Relaxed structures from a DFT study of the aqueous cleavage of the Hf-O bond of HfF3-OSi(OH)3 (a cluster model of a silicate of Hf) by H2O2 (keeping its O-O bond); 3 further explicit waters

They can include metastable forms and fragments. Learned potentials proposed many of the starting structures.

The reactants' complex (3 F, 11 H, 1 Hf, 9 O and 1 Si atoms, singlet), relaxed in B3LYP-D4 in a continuum of water:
25
pbc="F F F"
O 0.702 0.743 -2.209
Si 1.043 1.537 -0.798
O -0.21 2.526 -0.368
O 2.326 2.534 -1.003
O 1.196 0.429 0.334
Hf 1.308 -1.066 1.705
F 1.95 0.049 3.213
F 0.913 -2.646 2.875
F 3.114 -1.712 1.206
O -2.957 0.578 -0.377
O -2.242 1.15 0.731
O 0.431 -2.38 0.096
O -1.184 -1.122 -1.571
O -0.821 -0.543 2.186
H 0.637 1.251 -3.033
H -0.421 3.299 -0.915
H 3.151 2.173 -1.362
H -2.318 -0.081 -0.763
H -1.575 1.755 0.305
H 0.086 -3.256 0.33
H -0.213 -1.968 -0.554
H -1.574 -1.648 -2.286
H -0.549 -0.498 -1.998
H -1.413 -1.163 2.64
H -1.383 0.06 1.618

The products' complex (3 F, 11 H, 1 Hf, 9 O and 1 Si atoms, singlet), relaxed in B3LYP-D4 in a continuum of water:
25
pbc="F F F"
O 1.269 -0.387 -2.089
Si 2.126 0.876 -1.553
O 1.187 2.191 -1.235
O 3.254 1.329 -2.634
O 2.756 0.45 -0.09
Hf -1.109 -0.35 1.515
F -3.08 -0.062 1.345
F -0.99 0.753 3.185
F -1.302 -1.953 2.689
O -1.149 -1.94 -0.152
O -0.878 -0.567 -0.576
O -0.569 1.728 0.802
O -3.716 -1.939 -0.715
O 1.078 -0.793 1.609
H 0.435 -0.569 -1.563
H 0.782 2.678 -1.971
H 3.837 0.668 -3.038
H -2.104 -2.089 -0.449
H -4.219 -2.728 -0.456
H -0.343 2.361 1.502
H 0.018 1.932 0.03
H -3.876 -1.289 -0.003
H 3.331 1.076 0.378
H 1.746 -0.338 1.03
H 1.515 -1.036 2.44

An intermediate (3 F, 11 H, 1 Hf, 9 O and 1 Si atoms, singlet), relaxed in B3LYP-D4 in a continuum of water:
25
pbc="F F F"
O 0.039 -2.05 -1.558
Si 1.038 -1.72 -0.326
O 2.492 -1.146 -0.769
O 1.155 -3.141 0.463
O 0.374 -0.536 0.652
Hf 0.615 1.744 0.85
F 1.256 1.423 2.717
F 2.511 1.316 0.238
F 0.901 3.693 0.922
O -1.422 1.821 0.405
O -1.424 1.745 1.871
O -1.872 -0.92 1.974
O 0.501 1.776 -1.412
O -1.25 0.129 -2.594
H -0.432 -1.3 -1.996
H 2.71 -0.233 -0.473
H 1.823 -3.238 1.158
H -0.469 -0.797 1.135
H -1.737 0.817 2.055
H -1.835 -1.414 2.81
H -2.632 -1.279 1.487
H -0.187 1.236 -1.888
H 1.331 1.67 -1.904
H -2.158 0.211 -2.257
H -1.327 0.193 -3.56

An intermediate (3 F, 11 H, 1 Hf, 9 O and 1 Si atoms, singlet), relaxed in B3LYP-D4 in a continuum of water:
25
pbc="F F F"
O -0.486 3.54 0.283
Si 0.053 2.035 -0.08
O -0.367 1.64 -1.631
O 1.692 2.114 0.09
O -0.492 0.866 0.856
Hf -0.858 -0.817 1.938
F -1.221 -2.711 2.478
F 0.614 -0.556 3.234
F -2.301 -0.056 3.045
O 0.883 -1.769 0.717
O 0.672 -2.59 -0.436
O -2.237 -1.35 0.244
O 2.941 -0.327 0.195
O -0.893 -0.99 -1.986
H -1.423 3.749 0.148
H -0.141 2.24 -2.358
H 2.181 2.845 -0.319
H 1.711 -1.206 0.495
H 0.16 -1.999 -1.051
H -2.662 -2.223 0.258
H -0.684 -0.023 -2.011
H 2.588 0.591 0.114
H 3.318 -0.536 -0.674
H -1.864 -1.22 -0.677
H -1.182 -1.246 -2.874
